Simulation summary

BiGaO₂S [P4mm]
functional: r²SCAN with spin–orbit coupling
undoped carriers of each sign (900 K): 2e+15 per cm³

AsBiCa₃ [Pmmn]
functional: HSE06 with spin–orbit coupling
undoped carriers of each sign (600 K): 1.1e+16 per cm³
undoped carriers of each sign (900 K): 4.9e+17 per cm³

MoS₆W₂ [P3m1]
functional: HSE06 with spin–orbit coupling
undoped carriers of each sign (900 K): 2e+16 per cm³

Bi₂ITe [R-3m]
functional: r²SCAN with spin–orbit coupling
remark: The undoped crystal's own electrons and holes change the coefficient by 10 μV/K or more up to 10²⁰ per cm³ at 300 K, up to 10²⁰ at 600 K and up to 10²¹ at 900 K, and the second set's often at heavier doping and lower temperature too. Those values, of which some even have their sign reversed, hang on the overlap, and on giving electrons and holes the same relaxation time. r2SCAN can close a real gap. HSE06 gives these bands no gap
undoped carriers of each sign (300 K): 5.4e+19 per cm³
undoped carriers of each sign (600 K): 1.2e+20 per cm³
undoped carriers of each sign (900 K): 2e+20 per cm³

As₂Ge₄Te₇ [R-3m]
functional: r²SCAN with spin–orbit coupling
remark: The undoped crystal's own electrons and holes change the coefficient by 10 μV/K or more up to 10¹⁸ per cm³ at 300 K, up to 10¹⁹ at 600 K and up to 10²⁰ at 900 K, and the second set's often at heavier doping and lower temperature too. Those values hang on the gap, and on giving electrons and holes the same relaxation time. r2SCAN can close a real gap. HSE06 gives these bands a gap of 0.23 eV
undoped carriers of each sign (300 K): 2.4e+18 per cm³
undoped carriers of each sign (600 K): 1.5e+19 per cm³
undoped carriers of each sign (900 K): 5.3e+19 per cm³

Ag2BeSnSe4 [I-4]
functional: HSE06 with spin–orbit coupling
undoped carriers of each sign (900 K): 6e+15 per cm³

AgHg₂InSe₄ [Cm]
functional: HSE06 with spin–orbit coupling
undoped carriers of each sign (300 K): 2.7e+16 per cm³
undoped carriers of each sign (600 K): 8e+17 per cm³
undoped carriers of each sign (900 K): 3.4e+18 per cm³

RhBi2 [P21/c]
functional: HSE06 with spin–orbit coupling
undoped carriers of each sign (300 K): 5.8e+19 per cm³
undoped carriers of each sign (600 K): 1.3e+20 per cm³
undoped carriers of each sign (900 K): 2.5e+20 per cm³

Ag₂HgSe₄Si [I-42m]
functional: r²SCAN with spin–orbit coupling
remark: The undoped crystal's own electrons and holes change the coefficient by 10 μV/K or more up to 10¹⁹ per cm³ at 600 K and up to 10²⁰ at 900 K, and the second set's often at heavier doping and lower temperature too. Those values, of which some even have their sign reversed, hang on the gap, and on giving electrons and holes the same relaxation time. r2SCAN usually makes a gap too narrow. HSE06 gives these bands a gap of 0.94 eV
undoped carriers of each sign (300 K): 9.9e+15 per cm³
undoped carriers of each sign (600 K): 8e+17 per cm³
undoped carriers of each sign (900 K): 4.7e+18 per cm³

Se₄Sn₂Zr [Pbam]
functional: HSE06 with spin–orbit coupling
undoped carriers of each sign (600 K): 9.1e+15 per cm³
undoped carriers of each sign (900 K): 4.2e+17 per cm³

CuGeIrS₄ [Imma]
functional: HSE06 with spin–orbit coupling
undoped carriers of each sign (900 K): 2.7e+16 per cm³

PdSe [P42/m]
functional: r²SCAN with spin–orbit coupling
remark: The undoped crystal's own electrons and holes change the coefficient by 10 μV/K or more up to 10²⁰ per cm³ at 300 K, up to 10²¹ at 600 K and up to 10²¹ at 900 K, and the second set's often at heavier doping and lower temperature too. Those values, of which some even have their sign reversed, hang on the overlap, and on giving electrons and holes the same relaxation time. r2SCAN can close a real gap. HSE06 gives these bands a gap of 0.29 eV
undoped carriers of each sign (300 K): 5.8e+19 per cm³
undoped carriers of each sign (600 K): 1e+20 per cm³
undoped carriers of each sign (900 K): 1.8e+20 per cm³

AlBMo MAB phase
functional: HSE06 with spin–orbit coupling
undoped carriers of each sign (300 K): 1.4e+21 per cm³
undoped carriers of each sign (600 K): 1.4e+21 per cm³
undoped carriers of each sign (900 K): 1.5e+21 per cm³

FeGa₃ [P4₂/mnm]
functional: r²SCAN with spin–orbit coupling
remark: The undoped crystal's own electrons and holes change the coefficient by 10 μV/K or more up to 10¹⁹ per cm³ at 600 K and up to 10²⁰ at 900 K, and the second set's often at heavier doping and lower temperature too. Those values, of which some even have their sign reversed, hang on the gap, and on giving electrons and holes the same relaxation time. HSE06 gives these bands a gap of 0.94 eV
undoped carriers of each sign (300 K): 9.3e+14 per cm³
undoped carriers of each sign (600 K): 1.4e+18 per cm³
undoped carriers of each sign (900 K): 2.4e+19 per cm³

Ag₃PSe₄ [I-42m]
functional: HSE06 with spin–orbit coupling
undoped carriers of each sign (900 K): 2.4e+16 per cm³

BeCd₄Te₅ [I-4]
functional: HSE06 with spin–orbit coupling
undoped carriers of each sign (900 K): 4.9e+14 per cm³

Ag2HgSnTe2Se2 [Fmm2]
functional: r²SCAN with spin–orbit coupling
remark: The undoped crystal's own electrons and holes change the coefficient by 10 μV/K or more up to 10¹⁹ per cm³ at 300 K, up to 10²⁰ at 600 K and up to 10²⁰ at 900 K, and the second set's often at heavier doping and lower temperature too. Those values, of which some even have their sign reversed, hang on the overlap, and on giving electrons and holes the same relaxation time. r2SCAN can close a real gap. HSE06 gives these bands a gap of 0.12 eV
undoped carriers of each sign (300 K): 4.6e+18 per cm³
undoped carriers of each sign (600 K): 1.7e+19 per cm³
undoped carriers of each sign (900 K): 4.1e+19 per cm³

Mg₂N₄NbSc [P2/m]
functional: r²SCAN with spin–orbit coupling
remark: The undoped crystal's own electrons and holes change the coefficient by 10 μV/K or more up to 10¹⁸ per cm³ at 600 K and up to 10¹⁹ at 900 K, and the second set's often at heavier doping and lower temperature too. Those values, of which some even have their sign reversed, hang on the gap, and on giving electrons and holes the same relaxation time. r2SCAN usually makes a gap too narrow. HSE06 gives these bands a gap of 1.08 eV
undoped carriers of each sign (300 K): 4.1e+14 per cm³
undoped carriers of each sign (600 K): 2.8e+17 per cm³
undoped carriers of each sign (900 K): 3.5e+18 per cm³

CuFSrTe [P4/nmm]
functional: r²SCAN with spin–orbit coupling
undoped carriers of each sign (900 K): 1.7e+15 per cm³

Bi4Te3S3 [R3m]
functional: r²SCAN with spin–orbit coupling
remark: The undoped crystal's own electrons and holes change the coefficient by 10 μV/K or more up to 10¹⁹ per cm³ at 300 K, up to 10²⁰ at 600 K and up to 10²⁰ at 900 K, and the second set's often at heavier doping and lower temperature too. Those values, of which some even have their sign reversed, hang on the gap, and on giving electrons and holes the same relaxation time. r2SCAN usually makes a gap too narrow. HSE06 gives these bands a gap of 0.03 eV
undoped carriers of each sign (300 K): 5.9e+18 per cm³
undoped carriers of each sign (600 K): 2.6e+19 per cm³
undoped carriers of each sign (900 K): 5.4e+19 per cm³

AgInTeS [Cc]
functional: r²SCAN with spin–orbit coupling
remark: The undoped crystal's own electrons and holes change the coefficient by 10 μV/K or more up to 10¹⁹ per cm³ at 900 K, and the second set's often at heavier doping and lower temperature too. Those values, of which some even have their sign reversed, hang on the gap, and on giving electrons and holes the same relaxation time. r2SCAN usually makes a gap too narrow. HSE06 gives these bands a gap of 1.09 eV
undoped carriers of each sign (600 K): 2.8e+16 per cm³
undoped carriers of each sign (900 K): 5.1e+17 per cm³

FInSe [C2/m]
functional: r²SCAN with spin–orbit coupling
undoped carriers of each sign (900 K): 9.9e+15 per cm³

AgK₂S₄V [Fddd]
functional: r²SCAN with spin–orbit coupling
undoped carriers of each sign (900 K): 6.3e+16 per cm³

CaPtSi [P2₁3]
functional: r²SCAN with spin–orbit coupling
remark: The undoped crystal's own electrons and holes change the coefficient by 10 μV/K or more up to 10²¹ per cm³ at 300 K, up to 10²¹ at 600 K and up to 10²¹ at 900 K, and the second set's often at heavier doping and lower temperature too. Those values hang on the overlap, and on giving electrons and holes the same relaxation time. HSE06 gives these bands no gap
undoped carriers of each sign (300 K): 1.3e+21 per cm³
undoped carriers of each sign (600 K): 1.4e+21 per cm³
undoped carriers of each sign (900 K): 1.4e+21 per cm³

IrS₂ [Pnma]
functional: HSE06 with spin–orbit coupling
undoped carriers of each sign (600 K): 6.7e+15 per cm³
undoped carriers of each sign (900 K): 4.9e+17 per cm³

half-Heusler HoPtSb
functional: HSE06
undoped carriers of each sign (600 K): 2.4e+16 per cm³
undoped carriers of each sign (900 K): 7.1e+17 per cm³

naldrettite (Pd₂Sb)
functional: r²SCAN with spin–orbit coupling
remark: The undoped crystal's own electrons and holes change the coefficient by 10 μV/K or more up to 10²¹ per cm³ at 300 K, up to 10²¹ at 600 K and up to 10²¹ at 900 K, and the second set's often at heavier doping and lower temperature too. Those values, of which some even have their sign reversed, hang on the overlap, and on giving electrons and holes the same relaxation time. HSE06 gives these bands no gap
undoped carriers of each sign (300 K): 1.1e+21 per cm³
undoped carriers of each sign (600 K): 1.2e+21 per cm³
undoped carriers of each sign (900 K): 1.3e+21 per cm³

CoPSb [P2₁/c]
functional: r²SCAN with spin–orbit coupling
remark: The undoped crystal's own electrons and holes change the coefficient by 10 μV/K or more up to 10¹⁸ per cm³ at 300 K, up to 10¹⁹ at 600 K and up to 10²⁰ at 900 K, and the second set's often at heavier doping and lower temperature too. Those values hang on the gap, and on giving electrons and holes the same relaxation time. r2SCAN usually makes a gap too narrow. HSE06 gives these bands a gap of 0.28 eV
undoped carriers of each sign (300 K): 5.7e+17 per cm³
undoped carriers of each sign (600 K): 1.3e+19 per cm³
undoped carriers of each sign (900 K): 5.5e+19 per cm³

AsCdSbSn [I2₁2₁2₁]
functional: r²SCAN with spin–orbit coupling
remark: The undoped crystal's own electrons and holes change the coefficient by 10 μV/K or more up to 10¹⁹ per cm³ at 300 K, up to 10¹⁹ at 600 K and up to 10²⁰ at 900 K, and the second set's often at heavier doping and lower temperature too. Those values, of which some even have their sign reversed, hang on the gap, and on giving electrons and holes the same relaxation time. r2SCAN usually makes a gap too narrow. HSE06 gives these bands a gap of 0.01 eV
undoped carriers of each sign (300 K): 1.1e+18 per cm³
undoped carriers of each sign (600 K): 4.4e+18 per cm³
undoped carriers of each sign (900 K): 1.3e+19 per cm³

FePtSb₂Ti₂ [I-42d]
functional: r²SCAN with spin–orbit coupling
remark: The undoped crystal's own electrons and holes change the coefficient by 10 μV/K or more up to 10¹⁹ per cm³ at 900 K, and the second set's often at heavier doping and lower temperature too. Those values hang on the gap, and on giving electrons and holes the same relaxation time. HSE06 gives these bands a gap of 1.55 eV
undoped carriers of each sign (600 K): 2.1e+16 per cm³
undoped carriers of each sign (900 K): 1.5e+18 per cm³

B₂GeRh₅Sc₂ [P4/mbm]
functional: HSE06 with spin–orbit coupling
undoped carriers of each sign (300 K): 5e+21 per cm³
undoped carriers of each sign (600 K): 5.1e+21 per cm³
undoped carriers of each sign (900 K): 5.1e+21 per cm³

Sb₂SiTe₄ [R-3m]
functional: HSE06 with spin–orbit coupling
undoped carriers of each sign (300 K): 8.6e+16 per cm³
undoped carriers of each sign (600 K): 2.7e+18 per cm³
undoped carriers of each sign (900 K): 1.5e+19 per cm³